Calculated properties

GaIrTiMg (F-43m) by DFT (r2SCAN) → hole mass (harmonic mean over directions) 0.675 m_e, shear modulus (Hill average) 63.58 GPa, Young's modulus (Hill average) 168.7 GPa, elastic constant C11 195.1 GPa, elastic constant C12 145.8 GPa
Lu3YO8 (Cm) by r²SCAN+D3(BJ)-ATM (remark: doubtful) → hole mass (harmonic mean over directions) 2.091 m_e
Zn5S4Te (P3m1) by DFT (r2SCAN) → hole mass (harmonic mean over directions) 0.327 m_e
TiCu2Fr2Te4 (C222) by DFT-PBEsol → hole mass (harmonic mean over directions) 0.839 m_e, shear modulus (Hill average) 16.60 GPa, Young's modulus (Hill average) 41.26 GPa, Poisson's ratio (Hill average) 0.243, longitudinal speed of sound in a polycrystal 2.732 km/s, transverse speed of sound in a polycrystal 1.592 km/s
GaCd2CuTe4 (I-4) by DFT (r2SCAN) → hole mass (harmonic mean over directions) 0.191 m_e
TaRb2SCl5 (I4mm) by DFT-PBEsol (remark: doubtful) → hole mass (harmonic mean over directions) 1.614 m_e
Cd3MgS2Se2 (R3m) by DFT-PBEsol → hole mass (harmonic mean over directions) 0.283 m_e, shear modulus (Hill average) 16.33 GPa, Young's modulus (Hill average) 44.57 GPa, elastic constant C11 81.90 GPa, elastic constant C12 43.59 GPa
InSbS4 (C2/m) by rVV10 (remark: doubtful) → hole mass (harmonic mean over directions) 0.857 m_e
InSb3STe5 (Cm) by optB88-vdW (remark: doubtful: the gap is so narrow that the bands may be inverted) → hole mass (harmonic mean over directions) 0.259 m_e
Al2PAs (I-42d) by DFT (r2SCAN) → hole mass (harmonic mean over directions) 0.318 m_e
Ga3Sc5N8 (R-3m) by DFT-PBEsol → hole mass (harmonic mean over directions) 0.636 m_e, shear modulus (Hill average) 115.1 GPa, Young's modulus (Hill average) 293.5 GPa, elastic constant C11 424.8 GPa, elastic constant C12 133.9 GPa
Mg2Zn2SeTe3 (R3m) by r²SCAN+D3(BJ) → hole mass (harmonic mean over directions) 0.320 m_e
K2Fr2OBrCl (I4mm) by DFT-PBEsol (remark: doubtful) → hole mass (harmonic mean over directions) 1.696 m_e
AuAlSe2 (I-42d) by r²SCAN+D3(BJ) → hole mass (harmonic mean over directions) 0.286 m_e
BiSrNa2F (P4/mmm) by DFT-PBEsol (remark: doubtful: the gap is so narrow that the bands may be inverted) → hole mass (harmonic mean over directions) 0.221 m_e
NbAlPb2O6 (I4/m) by DFT (r2SCAN) (remark: doubtful) → hole mass (harmonic mean over directions) 0.454 m_e
Pb4Se2TeS (Cm) by optB86b-vdW (remark: doubtful) → hole mass (harmonic mean over directions) 0.144 m_e
Al4AsSb3 (P3m1) by DFT (r2SCAN) → hole mass (harmonic mean over directions) 0.255 m_e
Mg4BeS4Te (R3m) by DFT (r2SCAN) → hole mass (harmonic mean over directions) 0.442 m_e
SnCaBa2Te4 (P2/m) by HLE17 (remark: doubtful) → hole mass (harmonic mean over directions) 0.698 m_e
InAlO3 (R3m) by TASK (remark: doubtful) → hole mass (harmonic mean over directions) 1.450 m_e
CsRbSrS2O8 (R3m) by DFT (LDA) (remark: doubtful) → hole mass (harmonic mean over directions) 5.804 m_e
SnKH (P2_1/m) by DFT-PBEsol → hole mass (harmonic mean over directions) 0.342 m_e, shear modulus (Hill average) 9.88 GPa, Young's modulus (Hill average) 24.60 GPa, Poisson's ratio (Hill average) 0.245, longitudinal speed of sound in a polycrystal 2.962 km/s
YLF (P4/mmm) by DFT-PBEsol → hole mass (harmonic mean over directions) 2.367 m_e